Simulation summary

Compound & System & Functional & Remark & Result \\
\hline
solid W(C5H4tBu)2Cl2 & molecular crystal, space group P21, hypothetical packing copied from the Mo analogue & PBE0-D4//rev-vdW-DF2 & the same calculation in rev-vdW-DF2 missed its lab check on differences between like compounds; melting and decomposition are ignored; this method overstates metal-organics' vapor pressures, on average over tenfold & log10 of the vapor pressure in Pa (25 °C) -5.6; log10 of the vapor pressure in Pa (200 °C) 2.5; log10 of the vapor pressure in Pa (250 °C) 3.8; log10 of the vapor pressure in Pa (300 °C) 4.9; sublimation temperature at a vapor pressure of 1 Torr 460 K \\
solid Fe(C10H14O2)(CO)3 (C10H14O2 has SMILES CCCC(=O)OC1=CC=CCC1) & molecular crystal, space group P21/c, 4 formula units per primitive cell & rev-vdW-DF2 & this method missed its lab check on differences between like compounds; melting and decomposition are ignored; this method overstates metal-organics' vapor pressures, on average over tenfold; this functional's sublimation energies depend on the pseudopotentials & log10 of the vapor pressure in Pa (25 °C) -1.6; log10 of the vapor pressure in Pa (50 °C) -0.2; log10 of the vapor pressure in Pa (100 °C) 2.1; log10 of the vapor pressure in Pa (150 °C) 3.9; sublimation temperature at a vapor pressure of 1 Torr 373 K \\
solid C12H24B2O4 (SMILES CC1(C)OB(B2OC(C)(C)C(C)(C)O2)OC1(C)C) & molecular crystal, space group P21/c, 2 formula units per primitive cell, an ordered model of a disordered crystal & PBE0-D4//rev-vdW-DF2 & the same calculation in rev-vdW-DF2 missed its lab check on differences between like compounds; melting and decomposition are ignored; a very soft mode may overstate the entropy and pressure & log10 of the vapor pressure in Pa (25 °C) 0.9; log10 of the vapor pressure in Pa (75 °C) 3.1; log10 of the vapor pressure in Pa (125 °C) 4.8; log10 of the vapor pressure in Pa (175 °C) 6.0; sublimation temperature at a vapor pressure of 1 Torr 323 K \\
solid Mn(C14H23)2 (C14H23 has SMILES CC(C)c1cc(C(C)C)c(C(C)C)[cH-]1) & molecular crystal, space group P-1, 1 formula unit per primitive cell & PBE0-D4//rev-vdW-DF2 & the same calculation in rev-vdW-DF2 missed its lab check on differences between like compounds; melting and decomposition are ignored; this method overstates metal-organics' vapor pressures, on average over tenfold & log10 of the vapor pressure in Pa (25 °C) -1.8; log10 of the vapor pressure in Pa (150 °C) 4.1; log10 of the vapor pressure in Pa (200 °C) 5.5; log10 of the vapor pressure in Pa (250 °C) 6.7; sublimation temperature at a vapor pressure of 1 Torr 372 K \\